Simulation summary

formula; system; theory; bond length averaged over the stretching bonds [Å]
α-cristobalite SiO2(101) with 4.9 single silanols per nm²; band of the O-H stretch of weakly hydrogen-bonded OH bonded to Si (one mode per cell) at the reacting site before the step O-Hf(C5H5)(OH)2* + H2O → O-Hf(OH)3* + CpH (earlier: HfCp(NMe2)3 binds at O-H and loses NMe2 as HNMe2, then H2O replaces the grafted group's NMe2 with OH, releasing HNMe2 (twice)), 1.6 nm² cell; rev-vdW-DF2; 0.984